Simulation summary

- BaAgInP2 (I-4m2, no. 119): HSE calculated band gap 0.72 eV
- Sc2Pt2Ge (P4/mbm, no. 127): r²SCAN calculated band gap 0.00 eV